Computed values

| Formula | Theory | Remark | Adatom energy at the step bottom relative to the terrace [eV] |
|---|---|---|---|
| one Mn adatom at the A step of Au(111), the step with a square microfacet | PBEsol | - | -0.892 |
| a single Ag adatom at an A step (with a square microfacet) of Cu(111) | RPBE | - | -0.315 |
| individual Pd adatom at the Hf(0001) B-step with triangular microfacets | PBEsol | - | -0.348 |
| one Ni adatom at the A step of Re(0001), the step with a square microfacet | r2SCAN+rVV10 | - | -0.984 |
| a single Mg adatom at an A step (with a square microfacet) of Al(111) | PBEsol | - | -0.705 |
| isolated Pd adatom at a close-packed step edge of V(110) | RPBE | the program warned about an electronic state | -0.331 |